First-principles data

With r2SCAN+rVV10, we obtain for PbAgLiBr4 (#74) a closest Ag–Br contact distance of 2.63 Å, a closest Li–Br contact distance of 2.75 Å and a closest Pb–Br contact distance of 3.00 Å.
Calculations on Zn10Au2Ca (#69) with r²SCAN yield a density of states at the Fermi level with spin-orbit coupling of 0.32 per eV per atom.
Calculations on KSn2(PO4)3 (R-3c) with r²SCAN yield a P-site V_zz of -0.57 ×10²¹ V/m² and an electric field gradient asymmetry η at the phosphorus nucleus of 0.90.
With r2SCAN+rVV10, we obtain for C7H6N4Zn (#15) a band-gap shift per unit pressure of -207 meV/GPa, a calculated band gap volume deformation potential of 3.18 eV, a calculated a_V (lowest direct gap) of 3.08 eV and a bulk modulus of 15.3 GPa.
With r²SCAN, we obtain for AlPtNd (#62) (remark: 4f levels left out) a calculated band gap E_g of 0.00 eV.
With HSE, we obtain for Ce2RaTe3 (#164) a calculated band gap E_g of 0.00 eV.
With r²SCAN, we obtain for Mo5TiGe2 (#115) a bulk modulus B_0 of 234 GPa.
Calculations on ordered Hf0.25Zr0.75W2 (#160) with r²SCAN yield an unscreened Drude plasma frequency ħω_p of 4.57 eV, a lowest-energy plasmon of 20.50 eV, a solar absorptance of an opaque sample of 42 %, a visible light transmission (VLT) through a 10 nm film of 12 %, a bandwidth of hyperbolic dispersion of 0.00 eV and an average interband ε₂ between 800 and 2500 nm of 27.
Calculations on MnZn4Se4S (#44) with r²SCAN yield an elastic stiffness constant C44 of 36.8 GPa, an elastic stiffness constant C55 of 37.2 GPa and an elastic stiffness constant C66 of 16.5 GPa.
With r2SCAN+rVV10 shifted to the HSE06 gap, we obtain for BiAu2Rb4P (#38) a calculated absorption onset energy minus bandgap of 0.45 eV, a direct-transition absorption onset at α = 10 × 10⁴ cm⁻¹ of 2.30 eV, an α_dir(589 nm) of 2.1 per μm and an ideal solar cell efficiency for a 0.5 μm thick absorber with direct absorption only of 21.4 %.
Calculations on ZrTlFr2OF5 (#107) with r2SCAN shifted to the HSE06 gap + SOC yield a refractive index for 589 nm light polarised normal to the c axis of 1.69 and a n (E ∥ c, λ = 589 nm) of 1.80.
Calculations on ScTm2K3Se6 (#12) with r2SCAN+rVV10 yield an effective mass of electrons of 0.63 m_e.
With r²SCAN, we obtain for BiY5 (#65) a G of 22.9 GPa, an E of 58.5 GPa, a negative ratio of transverse to axial strain of 0.28, a mass per unit volume of 5.82 g cm⁻³, a bulk modulus of 44.5 GPa and a universal anisotropy of 1.3.
With r²SCAN, we obtain for SrMn4Sb12 (Im-3) a magnitude of the Mn spin magnetic moment with spin-orbit coupling of 3.68 μ_B.
With r2SCAN+rVV10, we obtain for TcRbH2Br8 (#12) a total magnetic moment per atom of 0.17 μ_B/atom.
Calculations on ScY2Tl3S6 (#12) with r2SCAN+rVV10 yield a density-of-states mass of conduction electrons of 1.6 m_e, a N_C (300 K) of 5e+19 per cm³, an energy difference between the first and second conduction bands of 0.12 eV, a m_h* of 0.36 m_e, a m*_DOS,h of 0.41 m_e and an effective density of states in the valence band at room temperature of 6.7e+18 per cm³.
Calculations on InSr (#51) with r²SCAN yield an Im ε_inter at ħω = 0.5 eV of 18, an Im ε_inter at ħω = 0.75 eV of 48, an Im ε_inter at ħω = 1 eV of 31, an Im ε_inter at ħω = 1.25 eV of 26, an Im ε_inter at ħω = 1.5 eV of 18 and an Im ε_inter at ħω = 2 eV of 15.
Calculations on Hf8Pd3In (P4/mmm) with r²SCAN yield a hafnium 5d density of states at the Fermi energy per eV per hafnium atom of 0.67, a palladium 4d density of states at the Fermi energy per eV per palladium atom of 0.23, an indium 5s density of states at the Fermi energy per eV per indium atom of 0.025 and an indium 5p density of states at the Fermi energy per eV per indium atom of 0.42.
Calculations on C16H12FNO2S (#2) with r2SCAN+rVV10 yield an average volume per atom of 9.7 Å³/atom.
With r²SCAN, we obtain for Nb4Hf2C3P3 (#15) a P 3p-band center vs. E_F (occupied states) of -3.94 eV.
Calculations on MnZnTl2F6 (#225) with r2SCAN+U yield a total magnetic moment per atom of 0.00 μ_B/atom.
Calculations on KRuCl6 (R-3) with r2SCAN+rVV10 yield an ab-plane effective electron mass of 6.5 m_e and an effective electron mass in the c direction of 6.5 m_e.
Calculations on Mn2TlSbCl8 (#12) with r2SCAN+U+rVV10 yield a density-of-states mass of conduction electrons of 1.1 m_e, a N_C (300 K) of 3e+19 per cm³, a spacing of the two lowest conduction bands in the spin channel of the CBM of 0.13 eV, a m_h* of 2.1 m_e, a m*_DOS,h of 2.3 m_e and an effective density of states in the valence band at room temperature of 8.9e+19 per cm³.
Calculations on Hg2CdO2(SeO4) (P-1) with r²SCAN yield a density-of-states mass of conduction electrons of 0.43 m_e, a N_C (300 K) of 7e+18 per cm³, an energy difference between the first and second conduction bands of 2.21 eV, a m_h* of 2.4 m_e, a m*_DOS,h of 2.9 m_e and an effective density of states in the valence band at room temperature of 1.2e+20 per cm³.